Calculated properties

Compound & Case & Method & Remark & Result \\
\hline
the aqueous oxidation of the Ge-H bond of Ge(SiH3)3-H (a cluster model of SiGe) by H2O2 with F⁻ & 3 further explicit waters, etchant at 1 mol/L, its parts already together, one-step oxidation & ωB97M-V/SMD//B3LYP-D4 & this method missed its lab check; probably too high, as this functional overestimates saddles with a long O-O bond & G_TS − G_reactants (separated reactants) for forming Ge-O and H-O, breaking Ge-H and O-O and transferring H, at 25 °C 156.6 kJ/mol \\
Ge-Ge bond oxidation of Ge(GeH3)3-GeH3 (germanium cluster model) by H2O2 with HF in aqueous solution & concerted oxidation pathway, 3 extra explicit waters, 1 mol L⁻¹ pre-associated etchant & ωB97M-V/C-PCM//B3LYP-D4 & this method missed its lab check; probably too high, as this functional overestimates saddles with a long O-O bond & ΔG‡ relative to separated reactants for 2 Ge-O bonds forming, Ge-Ge bond breaking, O-O bond breaking and H transfer, 25 °C 174.1 kJ/mol \\
Si–H oxidation in SiH(GeH3)2–H (SiGe cluster model) by H2SO5(aq) & concerted oxidation pathway, 3 extra explicit waters, 1 mol L⁻¹ pre-associated etchant & ωB97M-V/SMD//B3LYP-D4 & this method missed its lab check; probably too high, as this functional overestimates saddles with a long O-O bond & G_TS − G_reactants (separated reactants) for forming Si-O and H-O, breaking Si-H and O-O and transferring H, at 25 °C 139.3 kJ/mol \\
Ge–Ge scission by HF in aqueous media (germanium modeled as the GeH2(GeH3)–GeH3 cluster) & direct mechanism with no adduct intermediate, 4 additional explicit waters, etchant concentration 1 mol/L & r2SCAN-D4/SMD//B3LYP-D4 & this method missed its lab check; a structure keeps a stray imaginary mode & ΔG(separated reactants → TS, 25 °C) for concerted Ge–F formation, Ge–Ge cleavage and 4 H transfers 147.5 kJ/mol \\